{"formula": "amorphous oxide with a metal composition of In:Ga:Zn = 2:1:2", "case": "O atom (bonded to 2 In and 2 Zn; 3.14 Å from the defect) at an O vacancy (charge 0; the missing O was bonded to 2 In and 2 Zn; nearest metals In at 2.0 Å, In at 2.2 Å, Zn at 2.6 Å, Zn at 3.1 Å and In at 3.7 Å)", "xc": "r2SCAN meta-GGA", "remark": "not checked against measurements; a learned potential made the glass; it may ionize in a larger cell; with the core hole its sign may differ", "initial-state O 1s core-level shift (CLS) from the mean O binding energy in the defect-free film [eV]": 0.35, "O 1s binding energy shift in the initial-state approximation, relative to the same atom without the defect [eV]": 0.29}
{"formula": "amorphous oxide with a metal composition of In:Ga:Zn = 5:1:3", "case": "O atom (bonded to 2 In, 1 Ga and 1 Zn; 2.86 Å from the defect) at an O vacancy holding two H (charge 0; as two H on metals; the missing O was bonded to 2 In and 1 Zn; nearest metals In at 2.1 Å, In at 2.1 Å, Zn at 2.2 Å, In at 3.2 Å and Zn at 3.2 Å)", "xc": "r2SCAN meta-GGA", "remark": "not checked against measurements; a learned potential made the glass; with the core hole its sign may differ", "initial-state O 1s core-level shift (CLS) from the mean O binding energy in the defect-free film [eV]": 0.06, "O 1s binding energy shift in the initial-state approximation, relative to the same atom without the defect [eV]": 0.04}
{"formula": "amorphous InGaZnO4 with a low mass density of 4.75 g cm⁻³", "case": "O atom (bonded to 2 In, 1 Ga and 1 Zn; 2.59 Å from the defect) at an O vacancy holding one H (charge +1; as H on metal; the missing O was bonded to 2 Ga and 1 Zn; nearest metals Zn at 2.0 Å, Ga at 2.5 Å, Ga at 3.3 Å, In at 3.6 Å and In at 3.7 Å)", "xc": "r2SCAN meta-GGA", "remark": "not checked against measurements; a learned potential made the glass; includes a lasting rearrangement of the glass; without the cell's charged background, about 0.2 eV higher per unit of positive charge; with the core hole its sign may differ", "initial-state O 1s core-level shift (CLS) from the mean O binding energy in the defect-free film [eV]": 0.21, "O 1s binding energy shift in the initial-state approximation, relative to the same atom without the defect [eV]": 0.04}
{"formula": "amorphous In-Ga-Zn oxide (In:Ga:Zn = 2:3:1)", "case": "O atom (bonded to 1 In and 2 Ga; 3.50 Å from the defect) at interstitial H (charge -1; as a hydroxyl; nearest metals Ga at 2.3 Å, Ga at 2.4 Å, Ga at 2.5 Å, In at 2.5 Å and In at 2.8 Å)", "xc": "r2SCAN meta-GGA", "remark": "not checked against measurements; a learned potential made the glass; it may ionize in a larger cell; metals trap two of the electrons, and in HSE06 such forms are almost never as stable as charge +1; without the cell's charged background, about 0.2 eV higher per unit of positive charge; with the core hole its sign may differ", "initial-state O 1s core-level shift (CLS) from the mean O binding energy in the defect-free film [eV]": -0.32, "O 1s binding energy shift in the initial-state approximation, relative to the same atom without the defect [eV]": -0.13}
{"formula": "amorphous oxide with a metal composition of In:Ga:Zn = 2:2:1", "case": "O atom (bonded to 2 In and 1 Ga; 3.59 Å from the defect) at interstitial H (charge -1; as a hydroxyl; nearest metals Ga at 2.7 Å, In at 2.7 Å, In at 2.8 Å, In at 2.9 Å and In at 3.1 Å)", "xc": "r2SCAN meta-GGA", "remark": "not checked against measurements; a learned potential made the glass; metals trap two of the electrons, and in HSE06 such forms are almost never as stable as charge +1; without the cell's charged background, about 0.2 eV higher per unit of positive charge; with the core hole its sign may differ", "initial-state O 1s core-level shift (CLS) from the mean O binding energy in the defect-free film [eV]": -0.23, "O 1s binding energy shift in the initial-state approximation, relative to the same atom without the defect [eV]": 0.04}
{"formula": "amorphous oxide with a metal composition of In:Ga:Zn = 10:1:1", "case": "O atom (bonded to 3 In; 3.19 Å from the defect) at an O vacancy holding one H (charge -1; as H on metal; the missing O was bonded to 3 In and 1 Zn; nearest metals In at 1.7 Å, In at 2.0 Å, In at 2.3 Å, In at 3.5 Å and In at 3.9 Å)", "xc": "r2SCAN meta-GGA", "remark": "not checked against measurements; a learned potential made the glass; it may ionize in a larger cell; metals trap two of the electrons, and in HSE06 such forms are almost never as stable as charge +1; without the cell's charged background, about 0.2 eV higher per unit of positive charge; with the core hole its sign may differ", "initial-state O 1s core-level shift (CLS) from the mean O binding energy in the defect-free film [eV]": -0.16, "O 1s binding energy shift in the initial-state approximation, relative to the same atom without the defect [eV]": -0.08}
{"formula": "amorphous oxide with a metal composition of In:Ga:Zn = 3:1:1", "case": "O atom (bonded to 2 In and 1 Ga; 3.20 Å from the defect) at an O vacancy (charge 0; the missing O was bonded to 2 In and 1 Zn; nearest metals In at 2.0 Å, Zn at 2.1 Å, In at 2.6 Å, In at 2.7 Å and Ga at 3.4 Å)", "xc": "r2SCAN meta-GGA", "remark": "not checked against measurements; a learned potential made the glass; it may ionize in a larger cell; with the core hole its sign may differ", "initial-state O 1s core-level shift (CLS) from the mean O binding energy in the defect-free film [eV]": 0.34, "O 1s binding energy shift in the initial-state approximation, relative to the same atom without the defect [eV]": 0.05}
{"formula": "amorphous oxide with a metal composition of In:Ga:Zn = 4:1:1", "case": "O atom (bonded to 2 In, 1 Ga and 1 Zn; 2.87 Å from the defect) at an O vacancy (charge 0; the missing O was bonded to 1 In and 2 Ga; nearest metals Ga at 1.4 Å, In at 1.9 Å, Ga at 2.0 Å, In at 3.5 Å and In at 3.6 Å)", "xc": "r2SCAN meta-GGA", "remark": "not checked against measurements; a learned potential made the glass; with the core hole its sign may differ", "initial-state O 1s core-level shift (CLS) from the mean O binding energy in the defect-free film [eV]": -0.03, "O 1s binding energy shift in the initial-state approximation, relative to the same atom without the defect [eV]": 0.07}
{"formula": "amorphous indium-zinc oxide (5:1 In:Zn)", "case": "O atom (bonded to 4 In; 3.90 Å from the defect) at an O vacancy (charge +2; the missing O was bonded to 4 In; nearest metals In at 2.1 Å, In at 2.2 Å, In at 2.3 Å, In at 2.3 Å and In at 3.4 Å)", "xc": "r2SCAN meta-GGA", "remark": "not checked against measurements; a learned potential made the glass; includes a lasting rearrangement of the glass; without the cell's charged background, about 0.2 eV higher per unit of positive charge; with the core hole its sign may differ", "initial-state O 1s core-level shift (CLS) from the mean O binding energy in the defect-free film [eV]": 0.58, "O 1s binding energy shift in the initial-state approximation, relative to the same atom without the defect [eV]": 0.12}
{"formula": "amorphous oxide with a metal composition of In:Ga:Zn = 1:3:2", "case": "O atom (neighbours Ga at 1.86 Å (which has 4 O), Ga at 1.92 Å (4 O), Ga at 1.95 Å (3 O); 2.98 Å from the defect) at an O vacancy (charge 0; the missing O was bonded to 2 Ga and 1 Zn; nearest metals Ga at 1.6 Å, Ga at 1.7 Å, Zn at 1.8 Å, Ga at 3.7 Å and Zn at 3.9 Å)", "xc": "r2SCAN meta-GGA", "remark": "not checked against measurements; a learned potential made the glass; with the core hole its sign may differ", "initial-state O 1s core-level shift (CLS) from the mean O binding energy in the defect-free film [eV]": 0.23, "O 1s binding energy shift in the initial-state approximation, relative to the same atom without the defect [eV]": -0.10}
{"formula": "amorphous oxide with a metal composition of In:Ga:Zn = 3:2:1", "case": "O atom (bonded to 2 In and 1 Ga; 3.00 Å from the defect) at an O vacancy holding one H (charge -1; as H on metal; the missing O was bonded to 2 In, 1 Ga and 1 Zn; nearest metals Ga at 2.1 Å, In at 2.1 Å, Zn at 2.4 Å, In at 2.5 Å and In at 3.6 Å)", "xc": "r2SCAN meta-GGA", "remark": "not checked against measurements; a learned potential made the glass; metals trap two of the electrons, and in HSE06 such forms are almost never as stable as charge +1; includes a lasting rearrangement of the glass; without the cell's charged background, about 0.2 eV higher per unit of positive charge; with the core hole its sign may differ", "initial-state O 1s core-level shift (CLS) from the mean O binding energy in the defect-free film [eV]": 0.01, "O 1s binding energy shift in the initial-state approximation, relative to the same atom without the defect [eV]": -0.33}
{"formula": "amorphous gallium-zinc oxide (1:5 Ga:Zn)", "case": "O atom (bonded to 1 Ga and 3 Zn; 2.67 Å from the defect) at an O vacancy holding one H (charge +1; as H on metal; the missing O was bonded to 1 Ga and 2 Zn; nearest metals Ga at 1.9 Å, Zn at 2.0 Å, Zn at 2.6 Å, Zn at 2.8 Å and Zn at 2.9 Å)", "xc": "r2SCAN meta-GGA", "remark": "not checked against measurements; a learned potential made the glass; includes a lasting rearrangement of the glass; without the cell's charged background, about 0.2 eV higher per unit of positive charge; with the core hole its sign may differ", "initial-state O 1s core-level shift (CLS) from the mean O binding energy in the defect-free film [eV]": 0.77, "O 1s binding energy shift in the initial-state approximation, relative to the same atom without the defect [eV]": 0.20}